DFT results

* low-density amorphous InGaZnO4 (5.24 g/cm³), O atom (bonded to 1 In and 2 Zn; to 1 In, 1 Ga and 2 Zn without the defect; 3.46 Å from the defect) at an O vacancy holding one H (charge -1; as H on metal; the missing O was bonded to 1 In, 2 Ga and 1 Zn; nearest metals Zn at 1.6 Å, In at 2.0 Å, Ga at 2.3 Å, In at 3.2 Å and Ga at 3.4 Å): LAK on r2SCAN geometries (remark: such values missed their lab check; a learned potential made the glass; it may ionize in a larger cell; metals trap two of the electrons, and in HSE06 such forms are almost never as stable as charge +1) ¹⁷O QCC (C_Q) 3.99 MHz